Computed values

Task: estimate the r2SCAN+rVV10 result for PtSnSe (P2_13).
Answer: compression modulus 122 GPa